DFT results

With DFT-LDA, we obtain for Al,Nb-codoped polar orthorhombic HfO2 (Pca2₁) with 6.25% Al and 6.25% Nb on the cation sites ((001) film at -2% biaxial strain, one quasi-random Hf28Al2Nb2O64 cell, single domain, axis 1 the long one and 3 along the polarization as counted from fluorite) (remark: not checked against measurements) an effective d33 of a film clamped by its substrate, along the film normal of -2.33 pm/V.